According to WC, Ag2Ca3Zn (No. 65) has a DOS near E_F (about ±0.2 eV) of 0.783 states/eV per atom.